PBEsol predicts that HfZrC<sub>2</sub> in Pmmn, #59 has a density of states within about 0.4 eV of the Fermi level of 0.150 states/eV per atom. In the lab, AlF3 (R-3c) shows a formation enthalpy of -1504 kJ/mol (298 K). PET-MAD-S 1.6 (machine-learned potential) predicts that α-AlF3 in R-3c has a formation energy of -3.88 eV/atom. PBEsol predicts that TiGe<sub>2</sub>O<sub>6</sub> in C2, #5 has an electron effective mass of 1.30 m_e. PBE predicts that a Ti atom occupying a Ta lattice site (Ti<sub>Ta</sub>) (6-fold site) in Ta<sub>3</sub>CN<sub>2</sub> in Cm, #8 (substituted fraction x = 1/18) has a substitution energy of -0.07 eV. revPBE gives a (001)-oriented slab of CoFe (thickness ≈ 8 Å, indexed as {110} in the underlying cubic cell, Mn substituted for the outermost Fe) a magnetic moment of 2.26 μB/atom. PW91 predicts that TiF<sub>2</sub>Cl<sub>2</sub> in Cmmm, #65 has a calculated band gap of 1.18 eV. PET-OMat-S (machine-learned potential) predicts that Cs3K3ZnSe4 in P63mc has an elastic Debye temperature of 136.4 K. LDA gives a (010)-oriented surface of Cs<sub>2</sub>KRbS<sub>6</sub> in Cm, #8 (15.3 Å thick) an electron affinity of 3.38 eV. PBEsol gives a Te atom occupying a Se lattice site (Te<sub>Se</sub>) in MgZnSSe in P3m1, #156 (substituted fraction x = 1/9) a substitution energy of 0.71 eV. SevenNet-0 (machine-learned potential) gives a (11-20)-oriented surface of 2H-SiGe (H-passivated thin film, t = 7.8 Å) a surface energy relative to the bulk and H2 molecules of 0.140 J/m². LDA gives a Pb atom occupying an Al lattice site (Pb<sub>Al</sub>) in B3 AlP (substituted fraction x = 1/16) a largest spin moment on one atom of 0.071 μB. In experiments on ZnS (cubic, F-43m), the electron affinity is 3.9 eV (298 K). PBE predicts that a (11-20)-oriented surface of 2H-ZnS (7.7 Å thick) has an electron affinity of 3.59 eV.